Computed values

β-Si3N4(0001) with 6.0 NH2 and 6.0 NH per nm², C atom (in C6H18HfN3; bonded to 2 H, N and C; one of 2 alike) of the adsorbed product of the step N-Hf(NEtMe)3* + NH3 → N-Hf(NH2)(NEtMe)2* + HNEtMe (earlier: Hf(NEtMe)4 binds at N-H and loses NEtMe as HNEtMe), coverage 0.67 per nm² by HSE06 ΔSCF on r2SCAN+rVV10 geometries (remark: not checked against measurements; the product may have lower forms) -> core-level C 1s binding-energy shift (relative to C bonded to 2 H, N and C in gaseous Hf(NEtMe)4) -1.68 eV
amorphous In-Ga-Zn oxide (In:Ga:Zn = 1:3:2), O atom (bonded to 1 In and 2 Ga; 3.21 Å from the defect) at an O vacancy holding one H (charge -1; as H on metal; the missing O was bonded to 2 Ga and 1 Zn; nearest metals Zn at 1.9 Å, Ga at 2.0 Å, Ga at 2.7 Å, Ga at 3.2 Å and In at 3.4 Å) by r2SCAN (remark: not checked against measurements; a learned potential made the glass; metals trap two of the electrons, and in HSE06 such forms are almost never as stable as charge +1; without the cell's charged background, about 0.2 eV higher per unit of positive charge; with the core hole its sign may differ) -> initial-state O 1s binding-energy shift (relative to its element's mean in the defect-free film) -0.06 eV, initial-state O 1s binding-energy shift (relative to the same atom without the defect) 0.03 eV
methyl-terminated amorphous SiO2 with residual OH (2.8 Si-CH3 and 1.4 OH per nm²), a model of SiOCH, Si2H6 adsorbed, 1.45 nm² slab cell, gas phase at 10 Pa by transition-state theory on r2SCAN+rVV10 (remark: not checked against measurements; one patch of a glass that a learned potential made; the slab may have a lower form) -> log10 of the equilibrium fractional coverage by the intact molecule, ignoring reactions (250 °C) -7.9
TiCp(NMe2)3 adsorbed on hydroxylated α-Al2O3(0001), with 15.3 bridging OH per nm², molecular adsorption, coverage 0.73 nm⁻² by rev-vdW-DF2//r2SCAN+rVV10 (remark: not checked against measurements) -> adsorption energy (negative if bound) -0.84 eV
bare Mo(110) surface, ordered monolayer of the sulfonic acid C4H10O3S (R-SO3H → RSO3* + ½ H2, R = butyl), 4.77 molecules/nm², 1 per cell by rev-vdW-DF2 (remark: this kind of calculation missed its lab check; such changes were mostly too negative) -> change in work function on coating -3.09 eV
a free-standing (011) film of 10 cation layers cut from polar orthorhombic (Pca21) Hf0.5Zr0.5O2, polar axis c, Hf and Zr in alternate planes, bare by r2SCAN+rVV10 (remark: not checked against measurements; it may have no barrier to the lower form; only metastable) -> mean cation Bader charge in cation layer 7 (counted from the polarization's positive face) 2.67 e, mean cation Bader charge in cation layer 8 (counted from the polarization's positive face) 2.67 e, mean cation Bader charge in cation layer 9 (counted from the polarization's positive face) 2.65 e, mean cation Bader charge in cation layer 10 (counted from the polarization's positive face) 2.61 e
gas-phase ion-pair formation e⁻ + WO2(OMe) → WO(OMe)⁺ + O⁻ + e⁻ by CCSD(T)//ωB97X-D3(BJ) (remark: not checked against measurements; a ground state's spin is unsure) -> thermochemical threshold energy at 0 K 13.57 eV
titanium-doped tetragonal-phase HfO2 (P42/nmc), doping level 6.25% of cation sites, in-plane lattice fixed to the polar phase's (001) plane at -2% biaxial strain, most stable orientation of this phase, one Hf30Ti2O64 special quasirandom structure by r2SCAN+rVV10 (remark: the tetragonal cell is distorted, and is tetragonal only on average) -> density 10.244 g/cm³, effective polar phonon frequency 263 cm-1
InGaZnO4 in the amorphous phase, O atom (neighbours Ga at 1.84 Å (which has 4 O), In at 2.12 Å (5 O), In at 2.16 Å (5 O); 3.27 Å from the defect) at an O vacancy holding one H (charge -1; as H on metal; the missing O was bonded to 3 In and 1 Ga; nearest metals Ga at 1.5 Å, Zn at 1.9 Å, Ga at 2.2 Å, Zn at 3.2 Å and Ga at 3.3 Å) by r2SCAN ΔSCF (remark: not checked against measurements; a learned potential made the glass; metals trap two of the electrons, and in HSE06 such forms are almost never as stable as charge +1; without the cell's charged background, about 0.2 eV higher per unit of positive charge) -> core-level O 1s binding-energy shift (relative to its element's mean in the defect-free film) -0.08 eV
NH3 adsorbed on Cl-terminated Si(111), with one Cl on each top Si atom, molecular adsorption, coverage 0.87 nm⁻² by RPBE-D3//r2SCAN+rVV10 (remark: not checked against measurements) -> adsorption energy (negative if bound) -0.13 eV
interstitial hydrogen in amorphous indium zinc oxide (In:Zn = 2:1), q = +1, hydroxyl site: O coordinated by In (2.19 Å), In (2.22 Å), In (2.25 Å), next O 1.61 Å away from H by r2SCAN (remark: a learned potential made the glass; this method's wavenumbers just missed their lab check) -> harmonic O-H stretch wavenumber 2766 cm-1, O-H bond length 1.012 Å, Bader charge of H 0.63 e
Pca2_1 Hf0.5Zr0.5O2(111) ferroelectric capacitor with Rh(111) electrodes under short-circuit boundary conditions, single-domain ordered-alloy film of 6 cation layers, abrupt interfaces, fcc-Rh coherently strained to the film, cubic fluorite as the polarization reference by r2SCAN+rVV10 (remark: not checked against measurements) -> out-of-plane zero-field polarization of the structure in the film's middle (counted from cubic fluorite) 33.4 μC/cm², electric displacement field in the film's middle 33.7 μC/cm², out-of-plane strain in the film's middle (relative to the bulk at the same in-plane lattice) 0.0 %, mean out-of-plane polar cation-anion offset in the bulk 0.17 Å